First-principles data

DFT (r2SCAN) gives an O atom (bonded to 4 In; 3.79 Å from the defect) at interstitial H (charge +1; as a hydroxyl; nearest metals Zn at 2.2 Å, In at 2.5 Å, In at 2.7 Å, Zn at 2.8 Å and Zn at 2.9 Å) in non-crystalline In-Zn oxide of metal composition In:Zn = 1:2 (remark: such values missed their lab check; a learned potential made the glass; the sign means little, as η is near 1) a C_Q(¹⁷O) of -2.17 MHz and an EFG tensor asymmetry of 1.
hybrid DFT (HSE06) gives a nearest-neighbor V_Ga–Zn_Ga pair in gallium phosphide (GaP) (in the energetically most favorable arrangement on its migration route) (remark: the pair may not be bound; a rival form or path lies close; not checked against measurements) a lowest of the three principal elastic dipole components, charge -4, Fermi level pinned to the VBM (positive = lattice dilation) of -5.9 eV, a middle eigenvalue of the elastic dipole tensor, charge state -4, EF at the valence band maximum (positive for lattice expansion) of -5.5 eV and a largest elastic dipole eigenvalue at charge -4, Fermi energy at the valence-band maximum (positive if the lattice expands) of -5.1 eV.